DFT results

1. Al₃Sb (I4/mmm, No. 139): PET-OMat-S (machine-learned potential) formation energy 0.2 eV atom⁻¹